formula; space group; functional; Cu 3d electron count per atom (filled states); DOS-weighted average of E − E_F over occupied Cu 3d states [eV]; Ga 4s electron count per atom (filled states); DOS-weighted average of E − E_F over occupied Ga 4s states [eV]; Ga 4p electron count per atom (filled states); S 3p electron count per atom (filled states)
SrCu2GaS4; No. 121; r2SCAN; 9.6; -2.32; 1.0; -8.46; 1.7; 4.9